HISS predicts that a C dangling bond (backed by three C, a C on a Si site of the top layer) with B in place of the C near the interface of SiO2 on the polar faces of 4H-SiC (model 4) (1.1 Å inside 4H-SiC from interface 1, SiO₂/4H-SiC on the (0001) Si face) (remark: one site in one model; not checked against measurements) has a passivation reaction energy (negative if exothermic) exchanging atoms with α-rhombohedral B and graphite (Fermi level at mid-gap of 4H-SiC) of -3.05 eV.